At the r²SCAN+U level, VZn2F6 (P4_2/mnm) shows an average volume per atom of 12 Å3/atom.
According to r²SCAN, the (10-12) facet of BiTlS2 (P6_3/mmc) has a γ_surf of 0.3 J/m^2.
At the r²SCAN, without spin-orbit coupling, over all directions level, Sn7PbZn16Si8P32 (P-4) shows a me* of 0.35 mₑ.
According to HSE06, Ga2BeSiN4 (Pc) has a calculated minimum direct band gap of 5.08 eV.